crystal & symmetry & theory & average volume per atom [Å³ per atom] \\
\hline
monoclinic CsCuCrTe$_2$Se & P2$_1$/m, #11 & r2SCAN+rVV10 & 28.8 \\